Simulation summary

Formula, Symmetry, Theory, Result
Mg6InGa6, Immm, r²SCAN, "electrons per atom (filled shells, In 5s) 1.7; band centre from the Fermi level (filled shells, In 5s) -4.42 eV; electrons per atom (filled shells, In 5p) 1.9; band centre from the Fermi level (filled shells, In 5p) -2.93 eV; electrons per atom (filled shells, Ga 4s) 1.4; band centre from the Fermi level (filled shells, Ga 4s) -6.02 eV"
RbLiUCl5, C2/c, r2SCAN+U, "electrons per atom (filled shells, Rb 4p) 6.0; band centre from the valence band top (filled shells, Rb 4p) -11.39 eV; electrons per atom (filled shells, U 6d) 1.6; electrons per atom (filled shells, U 5f) 3.2; band centre from the valence band top (filled shells, U 5f) -0.15 eV; electrons per atom (filled shells, Cl 3p) 5.5"
CaAg2SiS4, I222, r²SCAN, "electrons per atom (filled shells, Ag 4d) 9.8; band centre from the valence band top (filled shells, Ag 4d) -4.43 eV; electrons per atom (filled shells, Si 3p) 2.2; electrons per atom (filled shells, S 3p) 4.9; band centre from the valence band top (filled shells, S 3p) -4.18 eV"
ZnPdTeO6, P-31c, r²SCAN, "electrons per atom (filled shells, Zn 3d) 9.9; band centre from the valence band top (filled shells, Zn 3d) -4.55 eV; electrons per atom (filled shells, Pd 4d) 7.8; band centre from the valence band top (filled shells, Pd 4d) -3.81 eV; electrons per atom (filled shells, Te 5s) 0.7; band centre from the valence band top (filled shells, Te 5s) -9.72 eV"
SrCaLa2In4, R-3m, r²SCAN, "electrons per atom (filled shells, In 5p) 2.3; band centre from the Fermi level (filled shells, In 5p) -1.48 eV"
Rb3NbPo2Se2, Fmm2, r2SCAN+rVV10, "electrons per atom (filled shells, Se 4p) 4.7; band centre from the valence band top (filled shells, Se 4p) -1.87 eV"
Pr5Ru19P12, P-62m, r²SCAN, "electrons per atom (filled shells, Pr 5d) 2.3; band centre from the Fermi level (filled shells, Pr 5d) -2.78 eV; electrons per atom (filled shells, Ru 4d) 7.4; band centre from the Fermi level (filled shells, Ru 4d) -2.54 eV; electrons per atom (filled shells, P 3p) 3.3; band centre from the Fermi level (filled shells, P 3p) -4.92 eV"
Pa2N3Cl, C2/m, r2SCAN+rVV10, "electrons per atom (filled shells, Pa 6d) 1.9; band centre from the valence band top (filled shells, Pa 6d) -3.21 eV; electrons per atom (filled shells, Pa 5f) 1.6; band centre from the valence band top (filled shells, Pa 5f) -1.38 eV; electrons per atom (filled shells, N 2p) 3.7; band centre from the valence band top (filled shells, N 2p) -1.91 eV"